Computed values

With r2SCAN meta-GGA, we obtain for the (100) surface plane of YbNi₂Si₂ [I4/mmm] (5.8 Å film) (remark: doubtful) a DOS within ~0.2 eV of EF of 1.483 states/eV per atom.